Simulation summary

- trigonal Al2AsSb [P3m1, #156], P substitutional on As (PAs), sublattice concentration 1/9: MACE-MPA-0 (machine-learned potential) substitution energy -0.14 eV
- rhombohedral lead zinc selenide PbZnSe2 [R3m, #160]: DFT (LDA) harmonic mean of the directional hole effective masses 0.331 m₀
- trirutile magnesium antimonate, N substitutional on O (NO) (site 1 of 2), sublattice concentration 1/24: DFT-PBE (remark: doubtful: it includes the strain energy of another functional's geometry) substitution energy 4.19 eV
- delta′-niobium nitride, P substitutional on N (PN), sublattice concentration 1/18: DFT-PBEsol substitution energy 3.81 eV
- wurtzite ZnSe [P63mc], neutral C interstitial, 36-atom cell: HSE06@PBE calculated energy gap between occupied and unoccupied states 1.079 eV
- monoclinic cadmium mercury zinc selenide Cd2Hg3ZnSe6 [Cm, #8]: PET-MAD-S 1.6 (machine-learned potential) formation enthalpy -0.52 eV/atom
- rhombohedral gallium aluminum phosphide Ga3Al2P5 [R3m, #160]: PET-OMAD-S (machine-learned potential) volume per atom 20.3 Å³/atom
- (010)-oriented orthorhombic titanium cobalt silicide TiCoSi4 surface [Amm2, #38], 5.2 Å thick film: DFT (LDA) average DOS within approximately ±0.2 eV of the Fermi level 0.499 states/eV per atom
- B2 nickel monoaluminide, neutral Ni vacancy (VNi), in the aluminum-rich limit, using a cell of 32 atoms: PET-MAD-S 1.6 (machine-learned potential) energy of formation -0.38 eV
- Ir2Rh3NiAl6 [Pmmm]: DFT-PBE unit-cell parameter a 2.994 angstrom, b-axis length 4.237 angstrom, unit cell dimension c 12.68 angstrom, density 9.435 g/cm^3, mean nearest-neighbour (NN) spacing 2.569 angstrom, avg. distance from Ir to its 8 NNs 2.609 angstrom
- TiSiC2 [Cm]: DFT-r2SCAN unit-cell parameter a 5.530 angstrom, b-axis length 3.193 angstrom, unit cell dimension c 21.27 angstrom
- tetragonal Ca4SiGe [P4/mmm, #123]: PBE0@PBE calculated lowest direct band-gap energy E_dir 1.738 eV
- trigonal Zn2SSe [P3m1, #156], Al substitutional on Zn (AlZn) (site 3 of 6), 5.56% Al doping: DFT-r2SCAN unit-cell parameter a 3.933 angstrom, unit cell dimension c 19.21 angstrom, doped-site bond distance d_avg, averaged over the 4 nearest neighbours 2.338 angstrom, volume change per atom 1.530 %
- diamond-cubic Ge [Fd-3m], neutral H interstitial, 32-atom cell, from the pure elements: MACE-MPA-0 (machine-learned potential) energy of formation 1.16 eV
- (010)-oriented monoclinic Al4As3Sb surface [Cm, #8], 4.1 Å thick film: HSE06@PBE electron affinity 3.41 eV
- rhombohedral lithium indium oxide (LiInO2) [R-3m, #166], (11-20) slab, 9.5 Å thick film: PBE0@PBE valence band maximum below the vacuum level 7.11 eV